First-principles data

Q: What does r2SCAN+rVV10 give for Ag₂BeSiTe₄ (I-42m, No. 121)?
A: The total magnetic moment per atom is 0.00 Bohr magnetons per atom.

Task: estimate the r²SCAN result for the (010) surface of Ti3Tc (Immm).
Answer: WF 4.48 eV

Q: What does r2SCAN, against HSE06's band edges give for N replacing Se in AgCuHgSiSe₄ (I-4, No. 82)?
A: The acceptor charge transition level referenced to the VBM is 0.05 eV and the ionisation energy of the defect's deepest level with respect to the closer band edge is 0.05 eV.

Q: What does HSE06 give for weberite-type Ho₃TaO₇ (remark: 4f levels left out)?
A: The computed smallest direct gap is 5.40 eV and the computed SOC-corrected band gap is 5.08 eV.

Task: estimate the G0W0 with the Bethe-Salpeter equation (from r2SCAN) result for Mg4ZnO5 (C2/m).
Answer: lowest G₀W₀-BSE excitation energy at Q = 0 6.43 eV and computed exciton binding energy E_b accounted for in the optical band gap 0.65 eV

Task: estimate the r2SCAN (on a learned potential's structures, which DFT didn't relax again where its forces were small, with any size correction from that potential's own relaxations) result for MgHfO₃ (R-3, No. 148) (ion: O, by: vacancy, directions: 3).
Answer: 3D O vacancy migration barrier 0.94 eV

Q: What does r²SCAN give for HfZrO (P21/c)?
A: The total magnetic moment per atom is 0.00 Bohr magnetons per atom.

Q: What does HSE06 give for InAsO₃ (R3m, No. 160)?
A: The formation energy from the elements is -1.39 eV per atom.